{"compound": "monoclinic Sr2AgPtO6", "space_group": "No. 14", "method": "DFT-r2SCAN", "remark": "without LO-TO splitting", "ω_max(Γ) [1/cm]": 577}